{"compound": "RhSi", "space_group": "Pnma", "system": "Sc on Si's site", "method": "PBEsol on r2SCAN geometries", "remark": "not checked against measurements", "Sc impurity formation energy, referenced to bulk Sc and bulk Si [eV]": 1.10}
{"compound": "densified a-SiO₂ with one extra In atom", "system": "charge state q = +1, electron chemical potential at midgap, average over the cells' most stable sites", "method": "HSE06 on r2SCAN geometries", "remark": "not checked against measurements; the glass is a bond-switching model", "E_sol (ref. free In atom) [eV]": -1.85}
{"compound": "VN", "space_group": "P-6m2", "system": "Ni on N's site", "method": "PBEsol on r2SCAN geometries", "remark": "not checked against measurements", "solution energy of Ni relative to bulk Ni and N₂ [eV]": 7.77}
{"compound": "cubic Ta", "space_group": "Im-3m", "system": "Heᵢ, preferred site, He with 4 neighboring Ta, referenced to gas-phase He", "method": "PBEsol on rescaled r2SCAN geometries", "remark": "not checked against measurements", "dissolution energy neglecting zero-point vibrations [eV]": 3.35, "ZPE-corrected solution energy (ZPE from r2SCAN) [eV]": 3.44}
{"compound": "an extra Rh atom in organosilicate glass (SiCOH) with one methyl group to three Si", "system": "charge -1, Fermi level at mid-gap, mean over cells' lowest sites", "method": "r2SCAN+rVV10 on r2SCAN geometries", "remark": "not checked against measurements; the glass is a bond-switching model", "dissolution energy relative to bulk Rh [eV]": 4.85, "E_sol (ref. free Rh atom) [eV]": -0.94}
{"compound": "orthorhombic Si₂Ti", "space_group": "Cmcm", "system": "Zn_Si, energetically preferred site among the inequivalent ones", "method": "optB86b-vdW on r2SCAN geometries", "remark": "not checked against measurements", "Zn impurity formation energy, referenced to bulk Zn and bulk Si [eV]": 0.12}
{"compound": "cubic AlSc", "space_group": "Pm-3m", "system": "Li_Sc", "method": "RPBE on r2SCAN geometries", "remark": "not checked against measurements", "Li impurity formation energy, referenced to bulk Li and bulk Sc [eV]": 0.44}
{"compound": "amorphous Y2Si2O7", "system": "one He atom, at one cell's lowest site, centred 2.57 Å from the nearest atom of the undisturbed glass, closest contact He to O 2.60 Å", "method": "r2SCAN on r2SCAN+rVV10 geometries", "remark": "not checked against measurements; a learned potential made the glass", "incorporation energy relative to the isolated gas species (negative if bound) [eV]": 0.08}
{"compound": "amorphous Al₃O₃N network", "system": "one Ne atom, most favorable site in one cell, center to nearest glass atom 2.22 Å before insertion, shortest contact after insertion 2.39 Å for Ne–O", "method": "PBE0-D3(BJ) on r2SCAN+rVV10 geometries", "remark": "not checked against measurements; a learned potential made the glass", "incorporation energy relative to the isolated gas species (negative if bound) [eV]": 0.77}
{"compound": "tetragonal N₃Nb₄", "space_group": "I4/mmm", "system": "Li_Nb, energetically preferred site among the inequivalent ones", "method": "DFT-r2SCAN", "remark": "not checked against measurements", "Li impurity formation energy, referenced to bulk Li and bulk Nb [eV]": 0.07}
{"compound": "molybdenum interstitial in amorphous As₂Se₃", "system": "charge state q = +2, electron chemical potential at midgap, average over the cells' most stable sites", "method": "HSE06 on r2SCAN geometries", "remark": "not checked against measurements; a learned potential made the glass; the guest binds to a flaw of the glass in some cells", "E_sol (ref. free Mo atom) [eV]": -4.88}
{"compound": "silver interstitial in amorphous Ru₅₀Ti₅₀", "system": "inserted into the largest voids, then relaxed, average over sites", "method": "RPBE on r2SCAN geometries", "remark": "not checked against measurements; a learned potential made the glass; the glass settled further at some sites", "dissolution energy relative to bulk Ag [eV]": 1.22}
{"compound": "cubic RuSi", "space_group": "Pm-3m", "system": "Pt_Ru", "method": "PBEsol on r2SCAN geometries", "remark": "not checked against measurements; may not be converged with the cell's size", "Pt impurity formation energy, referenced to bulk Pt and bulk Ru [eV]": 1.25}
{"compound": "cubic CoTi", "space_group": "Pm-3m", "system": "carbon trapped by the titanium vacancy, 2 Co and 4 Ti around C, a single Co shifted from its regular site to one normally occupied by Ti, counting the energy to form the vacancy, C uptake from CH₄ giving off H₂, removed Ti placed in a pure Ti reservoir", "method": "PBEsol on rescaled r2SCAN geometries", "remark": "not checked against measurements; run without spin, though r2SCAN and PBEsol would make the crystal ferromagnetic; the whole cell distorts, so it may depend much on the cell's size; the whole cell distorts around the lone vacancy, so it may depend much on the cell's size; a site further from the vacancy may bind it more", "dissolution energy neglecting zero-point vibrations [eV]": 1.96, "ZPE-corrected solution energy (ZPE from r2SCAN) [eV]": 1.43}
{"compound": "cubic Al₃Sc", "space_group": "Pm-3m", "system": "Os_Al, rich limits from the elemental reference phases or the onset of spontaneous vacancy formation, neglecting secondary compound phases", "method": "DFT-r2SCAN", "remark": "not checked against measurements", "Os impurity formation energy in the Al-rich limit, referenced to bulk Os [eV]": -0.23, "Os impurity formation energy in the Sc-rich limit, referenced to bulk Os [eV]": -0.89}
{"compound": "lithium interstitial in amorphous Ru₇₀Ta₃₀", "system": "inserted into the largest voids, then relaxed, average over sites", "method": "DFT-r2SCAN", "remark": "not checked against measurements; a learned potential made the glass", "dissolution energy relative to bulk Li [eV]": 0.42, "E_sol at the saddle point of the easiest hop, referenced to bulk Li [eV]": 1.61}
{"compound": "potassium interstitial in amorphous ZrB₂", "system": "inserted into the largest voids, then relaxed, average over sites", "method": "PBEsol on r2SCAN geometries", "remark": "not checked against measurements; a learned potential made the glass", "dissolution energy relative to bulk K [eV]": 3.98}
{"compound": "an extra Mg atom in amorphous La2Si2O7", "system": "charge 0, mean over cells' lowest sites", "method": "r2SCAN+rVV10 on r2SCAN geometries", "remark": "not checked against measurements; a learned potential made the glass; the glass settled further in some cells", "dissolution energy relative to bulk Mg [eV]": -0.76, "E_sol (ref. free Mg atom) [eV]": -2.58}
{"compound": "trigonal Al₃Ni₂", "space_group": "P-3m1", "system": "Ag_Ni", "method": "RPBE on r2SCAN geometries", "remark": "not checked against measurements", "Ag impurity formation energy, referenced to bulk Ag and bulk Ni [eV]": 1.68}
{"compound": "orthorhombic Ni₂Si", "space_group": "Pnma", "system": "Be_Ni, most favorable crystallographically distinct site, rich conditions limited only by the pure elements or spontaneous vacancies, no other intermetallics or compounds included", "method": "DFT-r2SCAN", "remark": "not checked against measurements", "Be impurity formation energy in the Ni-rich limit, referenced to bulk Be [eV]": 0.76, "Be impurity formation energy in the Si-rich limit, referenced to bulk Be [eV]": -0.03}
{"compound": "interstitial Co in low-density vitreous SiO₂", "system": "q = 0, ensemble mean over amorphous models, lowest-energy site in each", "method": "DFT-r2SCAN", "remark": "not checked against measurements; the glass is a bond-switching model", "dissolution energy relative to bulk Co [eV]": 3.42, "E_sol (ref. free Co atom) [eV]": -1.21}
{"compound": "NbAl3", "space_group": "I4/mmm", "system": "Cl trapped at a vacancy of Al, the lowest of the inequivalent Al sites, Cl next to 4 Nb and 8 Al, including the vacancy's formation, Cl taken from HCl with release of H2, removed Al referred to the pure element", "method": "PBEsol on rescaled r2SCAN geometries", "remark": "not checked against measurements", "dissolution energy neglecting zero-point vibrations [eV]": 3.58, "ZPE-corrected solution energy (ZPE from r2SCAN) [eV]": 3.56}
{"compound": "hexagonal CMo", "space_group": "P-6m2", "system": "Mn_Mo, rich limits from the elemental reference phases or the onset of spontaneous vacancy formation, neglecting secondary compound phases", "method": "optB86b-vdW on r2SCAN geometries", "remark": "not checked against measurements", "Mn impurity formation energy in the Mo-rich limit, referenced to bulk Mn [eV]": 0.94, "Mn impurity formation energy in the C-rich limit, referenced to bulk Mn [eV]": 0.50}
{"compound": "cubic NZr", "space_group": "Fm-3m", "system": "oxygen trapped by the nitrogen vacancy, vacancy creation plus O insertion beside 6 Zr, H₂O dissociating to supply O and give off H₂, removed N at the pure element's chemical potential", "method": "PBEsol on rescaled r2SCAN geometries", "remark": "not checked against measurements", "dissolution energy neglecting zero-point vibrations [eV]": 1.25, "ZPE-corrected solution energy (ZPE from r2SCAN) [eV]": 1.02}
{"compound": "molybdenum interstitial in amorphous Sc₂O₃", "system": "charge state q = +4, electron chemical potential at midgap, average over the cells' most stable sites", "method": "DD-PBE0 on r2SCAN geometries", "remark": "not checked against measurements; a learned potential made the glass", "E_sol (ref. free Mo atom) [eV]": -6.54}
{"compound": "hexagonal AlNTi₂", "space_group": "P6₃/mmc", "system": "Mn_N", "method": "PBEsol on r2SCAN geometries", "remark": "not checked against measurements", "solution energy of Mn relative to bulk Mn and N₂ [eV]": 7.99}
{"compound": "MoN", "space_group": "Pnma", "system": "Nb on Mo's site, rich limits set by the pure elements or spontaneous vacancies, ignoring other compounds", "method": "RPBE on r2SCAN geometries", "remark": "not checked against measurements; the perfect host can distort, which makes this less sure", "Nb impurity formation energy in the Mo-rich limit, referenced to bulk Nb [eV]": -1.17, "Nb impurity formation energy in the N-rich limit, referenced to bulk Nb [eV]": -1.61}
{"compound": "tetragonal N₅Ta₄", "space_group": "I4/m", "system": "Os_Ta", "method": "PBEsol on r2SCAN geometries", "remark": "not checked against measurements", "Os impurity formation energy, referenced to bulk Os and bulk Ta [eV]": 4.75}
{"compound": "an extra Ir atom in amorphous Ga2O3", "system": "charge +1, Fermi level at mid-gap, mean over cells' lowest sites", "method": "DD-PBE0 on r2SCAN geometries", "remark": "not checked against measurements; a learned potential made the glass", "E_sol (ref. free Ir atom) [eV]": -5.15}
{"compound": "vanadium interstitial in amorphous Ru₈₀P₂₀", "system": "inserted into the largest voids, then relaxed, average over sites", "method": "PBEsol on r2SCAN geometries", "remark": "not checked against measurements; a learned potential made the glass", "dissolution energy relative to bulk V [eV]": -0.46, "E_sol at the saddle point of the easiest hop, referenced to bulk V [eV]": 0.69}
{"compound": "cubic CTi", "space_group": "Fm-3m", "system": "Nb_Ti, rich limits from the elemental reference phases or the onset of spontaneous vacancy formation, neglecting secondary compound phases", "method": "optB86b-vdW on r2SCAN geometries", "remark": "not checked against measurements", "Nb impurity formation energy in the Ti-rich limit, referenced to bulk Nb [eV]": -0.81, "Nb impurity formation energy in the C-rich limit, referenced to bulk Nb [eV]": -1.67}
{"compound": "CoSi2", "space_group": "Fm-3m", "system": "Y on Co's site, rich limits set by the pure elements or spontaneous vacancies, ignoring other compounds", "method": "optB86b-vdW on r2SCAN geometries", "remark": "not checked against measurements", "Y impurity formation energy in the Co-rich limit, referenced to bulk Y [eV]": 3.83, "Y impurity formation energy in the Si-rich limit, referenced to bulk Y [eV]": 2.49}